Au2SnS3 (Cc) by PET-OMat-S (machine-learned potential) → enthalpy of formation -0.2 eV atom⁻¹
WS2 (Pa-3) by AM05 (remark: doubtful: it includes the strain energy of another functional's geometry) → enthalpy of formation -0.3 eV atom⁻¹ [expt.: WS2 (P63/mmc): formation enthalpy -62 kcal/mol (298 K)]
ordered Ga0.75In0.25N (Cm) by DFT (r2SCAN) → enthalpy of formation -0.5 eV atom⁻¹
Na4AuBiS4 (C2/m) by PET-MAD-S 1.6 (machine-learned potential) → enthalpy of formation -0.8 eV atom⁻¹
HfSiS (P4/nmm) by PET-OMAD-S (machine-learned potential) (remark: doubtful: it includes the strain energy of another functional's geometry) → enthalpy of formation -1.3 eV atom⁻¹
SnMgTiTe4 (R3m) by vdW-DF-C09 (remark: doubtful: it includes the strain energy of another functional's geometry) → enthalpy of formation -0.5 eV atom⁻¹
ordered Sc0.5In0.5N (P4/mmm) by DFT (r2SCAN) → enthalpy of formation -1.0 eV atom⁻¹
TaMoTe4 (P-6m2) by r2SCAN+rVV10 (remark: doubtful: it includes the strain energy of another functional's geometry) → enthalpy of formation -0.3 eV atom⁻¹
LiPbTiH6 (P4/nmm) by PET-OMat-S (machine-learned potential) → enthalpy of formation 0.1 eV atom⁻¹
β-Ni3Sb (Fm-3m) by MACE-MPA-0 (machine-learned potential) → enthalpy of formation -0.1 eV atom⁻¹ [expt.: Ni3Sb (δ, Pmmn): formation enthalpy -75.3 kJ/mol, or -0.195 eV/atom]
Ti3Fe6Sn2C (P-3m1) by revPBE (remark: doubtful: it includes the strain energy of another functional's geometry) → enthalpy of formation 0.2 eV atom⁻¹
MgLaLuO4 (I4mm) by DFT (PBE) (remark: doubtful: it includes the strain energy of another functional's geometry) → enthalpy of formation -3.0 eV atom⁻¹